First-principles data

| formula | symmetry | case | method | remark | result |
|---|---|---|---|---|---|
| HfNi<sub>16</sub>Si<sub>15</sub>O<sub>48</sub> | P1, #1 | - | r2SCAN+U | - | incompressibility 115 GPa |
| Ti3Mn2Rh | P4/mmm | (111) surface | r²SCAN | - | E<sub>surf</sub> 2.3 J m-2 |
| yttrium heptatantalate (YTa<sub>7</sub>O<sub>19</sub>) | P-6c2, #188 | - | evGW0 from r2SCAN | - | lowest direct quasiparticle bandgap at the evGW₀ level 5.30 eV |
| La-Tl compound La<sub>3</sub>Tl | Pm-3m, #221 | (211) facet | r²SCAN | - | work function 3.0 eV |
| zirconium selenide Zr<sub>5</sub>Se<sub>8</sub> | Cm, #8 | - | r2SCAN+D4 | - | magnetization M 0.0 μB/atom |
| strontium hafnium oxide Sr<sub>2</sub>Hf<sub>3</sub>O<sub>8</sub> | C2/m, #12 | interstitial Cu | r2SCAN, against HSE06's band edges | - | donor depth below E<sub>c</sub> 1.08 eV; depth ΔE of the deepest defect level from the closer of E<sub>c</sub> and E<sub>v</sub> 1.87 eV; acceptor ionization energy 4.87 eV |
| 3C-SiC | F-43m | - | HSEsol | - | magnetization M 0.0 μB/atom |
| SrAg2GeS4 | I-42m | - | r²SCAN | - | magnetization M 0.0 μB/atom |
| potassium samarium fluoride KSmF<sub>4</sub> | Pnma, #62 | - | r²SCAN | 4f moments left out | magnetization M 0.0 μB/atom |
| gadolinium yttrium oxide Gd<sub>3</sub>YO<sub>6</sub> | Ia-3, #206 | - | r2SCAN+rVV10, with faces that a learned potential relaxed and DFT didn't | - | E<sub>f</sub> (5 nm NP, from slabs relaxed by MLIP, not DFT) -3.658 eV atom⁻¹ |
| Ta-W compound Ta<sub>5</sub>W<sub>4</sub> | I4/mmm, #139 | (310) facet | r2SCAN+rVV10 | - | E<sub>surf</sub> 3.8 J m-2 |
| half-Heusler RuZrSb | - | (331) facet | PBEsol | - | E<sub>surf</sub> 1.6 J m-2 |